Calculated properties

r²SCAN run on Ti in place of Co at the interface of CoSi2(001) on Si(001), sevenfold, 0.84×10¹⁴ per cm² (remark: another sort of site lies lower; an idealized interface; this method failed its lab check) finished: change in electron barrier height upon doping = -0.01 eV
HSE run on Zr_Co at the CoSi2(001)/Si(001) interface with 0.5 ML Co, 1.69·10¹⁴ at./cm² (remark: another sort of site lies lower; a lone dopant may differ; an idealized interface; the same calculation in r2SCAN failed its lab check) finished: change in electron barrier height upon doping = -0.57 eV
HSE run on Sb_Si substitutional impurity at the PdSi(001)∥Si(111) interface, 1.3·10¹⁴ at./cm² (remark: an idealized interface; the same calculation in r2SCAN failed its lab check) finished: change in electron barrier height upon doping = -0.08 eV
r²SCAN run on F as an interstitial at the interface of C49-TiSi2(010) on Si(001), 0.84×10¹⁴ per cm² (remark: another sort of site lies lower; an idealized interface; this method failed its lab check) finished: change in electron barrier height upon doping = 0.06 eV